Simulation summary

With DFT (r2SCAN), we obtain for NaBiV2O6 [P4mm, #99] a volume of 11 Å³/atom.